Crystal, Symmetry, Case, Theory, Remark, Result
scheelite-type BaWO4, I41/a, "Ni substituting for W, 1 in 8", PBEsol, -, total spin magnetic moment of the cell 4 Bohr magnetons; largest local magnetic moment (spin contribution) 1.474 Bohr magnetons
Pt3Se4Te2, -, "vanadium-on-Pt substitution (next to 3 Se and 3 Te) in a sheet, 1 in 9", MS2, -, total spin magnetic moment of the cell 1 Bohr magnetons; largest local magnetic moment (spin contribution) 1.385 Bohr magnetons
Al2Ge2O7, "P21/m, No. 11", "In-on-Ge substitution (site 1 of 2), 1 in 8", PBEsol, -, total spin magnetic moment of the cell 1 Bohr magnetons; largest local magnetic moment (spin contribution) 0.394 Bohr magnetons
Ba3NbFe2O9, P-3m1, "neutral Ba vacancy (site 1 of 2), 30-atom cell", r²SCAN, -, total spin magnetic moment of the cell 16.07 Bohr magnetons; largest local magnetic moment (spin contribution) 3.503 Bohr magnetons
PtCoF6, "R-3, No. 148", "Ni-on-Co substitution, 1 in 4", SCAN+rVV10, -, total spin magnetic moment of the cell 11 Bohr magnetons; largest local magnetic moment (spin contribution) 2.741 Bohr magnetons
AgNaC2N2, "R-3m, No. 166", "Hg-on-Ag substitution, 1 in 4", PBEsol, doubtful, total spin magnetic moment of the cell 0.479 Bohr magnetons; largest local magnetic moment (spin contribution) 0.013 Bohr magnetons
Cs2TeI4, "I4/mmm, No. 139", "Sb-on-Te substitution, 1 in 4", r2SCAN+D3(BJ), -, total spin magnetic moment of the cell 1 Bohr magnetons; largest local magnetic moment (spin contribution) 0.527 Bohr magnetons
KO2Cl, "Cmcm, No. 63", "P-on-O substitution, 6.25% P", PBEsol, -, total spin magnetic moment of the cell 1 Bohr magnetons; largest local magnetic moment (spin contribution) 0.269 Bohr magnetons
NiSc4CaO8, "R3m, No. 160", "N-on-O substitution (next to 1 Ni and 3 Sc), 1 in 16", r²SCAN, -, total spin magnetic moment of the cell 3 Bohr magnetons; largest local magnetic moment (spin contribution) 1.645 Bohr magnetons
NiMg2O4, "Imma, No. 74", "Au-on-Ni substitution, 1 in 8", PBEsol+U, -, total spin magnetic moment of the cell 1 Bohr magnetons; largest local magnetic moment (spin contribution) 0.883 Bohr magnetons
MgCrP2O7, C2, "neutral O vacancy (site 4 of 4), 33-atom cell", optB86b-vdW+U, -, total spin magnetic moment of the cell 12 Bohr magnetons; largest local magnetic moment (spin contribution) 3.759 Bohr magnetons
ZrNa2Ge2O7, "P-1, No. 2", "F-on-O substitution (site 4 of 7), 1 in 14", r2SCAN+rVV10, -, total spin magnetic moment of the cell 1 Bohr magnetons
LaGe2NbO8, "I-4, No. 82", "Sr-on-La substitution, 1 in 4", SCAN+rVV10, "doubtful: the moment doesn't fit the electron count, so bands are partly filled on this k-mesh", total spin magnetic moment of the cell 0.547 Bohr magnetons; largest local magnetic moment (spin contribution) 0.031 Bohr magnetons
WMnBa2O6, "I4/mmm, No. 139", "Ta-on-W substitution, 1 in 4", PBEsol, not the ground state, total spin magnetic moment of the cell 19 Bohr magnetons; largest local magnetic moment (spin contribution) 3.981 Bohr magnetons
SnZnCu2Se4, "I-42m, No. 121", "Co-on-Cu substitution, 1 in 8", WC, "doubtful: the moment doesn't fit the electron count, so bands are partly filled on this k-mesh", total spin magnetic moment of the cell 2.377 Bohr magnetons; largest local magnetic moment (spin contribution) 2.084 Bohr magnetons
CrFrSe2, "R3m, No. 160", "As-on-Se substitution (site 1 of 2), 1 in 14", r²SCAN, -, total spin magnetic moment of the cell 20 Bohr magnetons; largest local magnetic moment (spin contribution) 3.249 Bohr magnetons
Zn3HgCd4Se8, "P3m1, No. 156", "As-on-Se substitution (site 4 of 8), 1 in 24", LDA, doubtful, total spin magnetic moment of the cell 0.452 Bohr magnetons; largest local magnetic moment (spin contribution) 0.194 Bohr magnetons
ordered In0.75Al0.25Sb, "Amm2, No. 38", "neutral Sb vacancy defect (next to 2 Al and 2 In), 32-atom cell", PBEsol, "doubtful: the moment doesn't fit the electron count, so bands are partly filled on this k-mesh", total spin magnetic moment of the cell 0.556 Bohr magnetons; largest local magnetic moment (spin contribution) 0.072 Bohr magnetons
W2MoVTe8, P3m1, "neutral Te vacancy (site 2 of 8), 36-atom cell", rVV10, -, total spin magnetic moment of the cell 4.999 Bohr magnetons; largest local magnetic moment (spin contribution) 1.752 Bohr magnetons
double perovskite La2MgGeO6, -, "Sb-on-Ge substitution, 1 in 7", WC, -, total spin magnetic moment of the cell 0.999 Bohr magnetons; largest local magnetic moment (spin contribution) 0.257 Bohr magnetons
TiBaO3, "Amm2, No. 38", "As-on-O substitution (next to 2 Ti), 1 in 24", r2SCAN+rVV10, -, total spin magnetic moment of the cell 1 Bohr magnetons; largest local magnetic moment (spin contribution) 0.396 Bohr magnetons
Sc2MgGeO6, "R3, No. 146", "neutral Mg-on-Sc antisite (site 1 of 2), 40-atom cell", WC, -, total spin magnetic moment of the cell 1 Bohr magnetons; largest local magnetic moment (spin contribution) 0.117 Bohr magnetons
ScAgCr2O8, I-4m2, "Nb substituting for Cr (site 2 of 2), 1 in 6", r2SCAN+rVV10, -, total spin magnetic moment of the cell 1 Bohr magnetons; largest local magnetic moment (spin contribution) 0.283 Bohr magnetons
PdKH, "Cmcm, No. 63", "neutral K vacancy defect, 36-atom cell", optB88-vdW, "doubtful: the moment doesn't fit the electron count, so bands are partly filled on this k-mesh", total spin magnetic moment of the cell 0.664 Bohr magnetons; largest local magnetic moment (spin contribution) 0.087 Bohr magnetons
CaCs2Cl2I2, "I4/mmm, No. 139", "Te-on-Cl substitution, 1 in 10", r2SCAN+D3(BJ)-ATM, -, total spin magnetic moment of the cell 1 Bohr magnetons; largest local magnetic moment (spin contribution) 0.566 Bohr magnetons
Zn5CdSSe5, "Cm, No. 8", "neutral Zn vacancy defect (site 5 of 5), 36-atom cell", r²SCAN, "doubtful: the moment doesn't fit the electron count, so bands are partly filled on this k-mesh", total spin magnetic moment of the cell 1 Bohr magnetons; largest local magnetic moment (spin contribution) 0.169 Bohr magnetons
MgMnTeO6, P312, "neutral Mn interstitial, 27-atom cell", r2SCAN+rVV10, not the ground state, total spin magnetic moment of the cell 10 Bohr magnetons; largest local magnetic moment (spin contribution) 2.562 Bohr magnetons
Ag3SbF12, "P-1, No. 2", "neutral F vacancy defect (site 2 of 6), 32-atom cell", HSE06, doubtful, total spin magnetic moment of the cell 1 Bohr magnetons
Al2Ga3In2Sb7, "Imm2, No. 44", "neutral Al self-interstitial, 28-atom cell", PBEsol, doubtful, total spin magnetic moment of the cell 0.100 Bohr magnetons; largest local magnetic moment (spin contribution) 0.019 Bohr magnetons
TaRbSBr4, "C2, No. 5", "neutral Br-on-S antisite, 28-atom cell", r2SCAN+D3(BJ), -, total spin magnetic moment of the cell 1 Bohr magnetons; largest local magnetic moment (spin contribution) 0.447 Bohr magnetons
orthorhombic CuGeO3, "Pmma, No. 51", "Pt-on-Ge substitution, 1 in 8", rVV10, not the ground state, total spin magnetic moment of the cell 4 Bohr magnetons; largest local magnetic moment (spin contribution) 0.607 Bohr magnetons
ScHf2NbO8, I-4, "neutral Sc-on-Hf antisite (8-fold site), 24-atom cell", r²SCAN, -, total spin magnetic moment of the cell 1 Bohr magnetons; largest local magnetic moment (spin contribution) 0.102 Bohr magnetons